Calculated properties

formula & case & functional & remark & isotropic ¹⁷O hyperfine coupling [MHz] & principal ¹⁷O hyperfine value (smallest in size) [MHz] & principal ¹⁷O hyperfine value (middle in size) [MHz] & principal ¹⁷O hyperfine value (largest in size) [MHz] \\
\hline
reduced-density amorphous InGaZnO4 (ρ = 4.75 g cm⁻³) & O atom (neighbours In at 2.04 Å (which has 4 O), In at 2.13 Å (5 O), In at 2.18 Å (6 O); 3.41 Å from the defect) at an O vacancy (charge +1; the missing O was bonded to 3 In; nearest metals In at 2.1 Å, In at 2.3 Å, In at 2.5 Å, Ga at 3.2 Å and Zn at 3.6 Å) & HSE06 on r2SCAN geometries & not checked against measurements; a learned potential made the glass; it may ionize in a larger cell; this form is never the stable one in HSE06 & -61.8 & -57.2 & -57.5 & -70.9 \\
amorphous 1:1:4 indium-gallium-zinc oxide & O atom (neighbours Ga at 1.85 Å (which has 4 O), Ga at 1.85 Å (3 O), Zn at 1.98 Å (5 O); 3.0 Å from the defect) at an O vacancy (charge +1; the missing O was bonded to 1 Ga and 2 Zn; nearest metals Ga at 1.8 Å, Zn at 2.0 Å, Zn at 2.3 Å, Zn at 3.1 Å and Zn at 3.1 Å) & HSE06 on r2SCAN geometries & not checked against measurements; a learned potential made the glass; this form is never the stable one in HSE06 & -47.9 & -38.5 & -38.9 & -66.5 \\
amorphous Ga2O3 & O atom (neighbours Ga at 1.90 Å (which has 4 O), Ga at 1.91 Å (5 O), Ga at 1.95 Å (4 O); 2.4 Å from the defect) at interstitial H (charge 0; as H on metal; nearest metals Ga at 1.8 Å, Ga at 1.9 Å, Ga at 2.4 Å, Ga at 2.9 Å and Ga at 3.0 Å) & r2SCAN & a learned potential made the glass; the structure isn't a minimum in HSE06; this form is never the stable one in HSE06 & -58.9 & -46.1 & -46.4 & -84.1 \\
a-GaZnO (Ga:Zn = 1:1) & O atom (neighbours Ga at 1.84 Å (which has 4 O), Ga at 1.87 Å (4 O), Zn at 1.98 Å (3 O); 3.26 Å from the defect) at an O vacancy (charge +1; the missing O was bonded to 1 Ga and 2 Zn; nearest metals Zn at 1.6 Å, Zn at 2.0 Å, Ga at 2.8 Å, Ga at 3.2 Å and Ga at 3.4 Å) & r2SCAN & not checked against measurements; a learned potential made the glass; this form is never the stable one in HSE06 & -41.5 & -33.7 & -34.0 & -56.7 \\